{"formula": "Cs2Ca3(SO4)4", "sg": "P21/c", "xc": "r2SCAN shifted to the HSE06 gap", "refractive index at long wavelengths": 1.57, "electronic permittivity": 2.46, "refractive index at 589 nm": 1.58, "birefringence at long wavelengths": 0.014, "birefringence at 589 nm": 0.014, "Abbe number": 77}
{"formula": "tetragonal As3CuLa2Ni4", "sg": "P-4m2, No. 115", "xc": "r²SCAN", "formation energy [eV per atom]": -0.81}
{"formula": "K3InPu2O9", "sg": "P-3m1", "xc": "r²SCAN", "formation energy [eV per atom]": -2.37}
{"formula": "tetragonal Br5Pb2Rb", "sg": "I4/mcm, No. 140", "xc": "r2SCAN+rVV10", "shear modulus [GPa]": 12.2, "Young's modulus [GPa]": 30.6, "Poisson ratio": 0.25, "density [g/cm³]": 5.88, "hydrostatic bulk modulus [GPa]": 19.5, "universal anisotropy index": 0.53}
{"formula": "cubic AlCu3", "sg": "Pm-3n, No. 223", "xc": "r²SCAN", "elastic constant (C11) [GPa]": 310, "elastic constant (C12) [GPa]": 65.2, "elastic constant (C44) [GPa]": 17.6}
{"formula": "orthorhombic Ge2PdPt", "sg": "Pmc21, No. 26", "xc": "r²SCAN", "mean Bader charge (Pd) [e]": -0.33, "mean Bader charge (Pt) [e]": -0.67, "mean Bader charge (Ge) [e]": 0.50}
{"formula": "orthorhombic BrCl3Ti", "sg": "Pmn21, No. 31", "xc": "r2SCAN+rVV10 shifted to the HSE06 gap", "onset of direct absorption at 1 per μm [eV]": 4.16, "computed onset above band gap [eV]": 0.10, "onset of direct absorption at 10 per μm [eV]": 4.23, "direct absorption at 589 nm [per μm]": 0.00, "efficiency of an ideal solar cell 0.5 μm thick by direct absorption [%]": 0.0}
{"formula": "Nb2Fe3Ni", "sg": "P63/mmc", "xc": "r²SCAN", "interband ε2 (0.5 eV)": 135, "interband ε2 (0.75 eV)": 90, "interband ε2 (1 eV)": 58, "interband ε2 (1.25 eV)": 45, "interband ε2 (1.5 eV)": 45, "interband ε2 (2 eV)": 32}